Formula, Symmetry, Case, Functional, Volume [Å³ per atom]
AlSiP, No. 160, biaxially strained by +2.25% in the (11-20) plane, r2SCAN meta-GGA, 21.2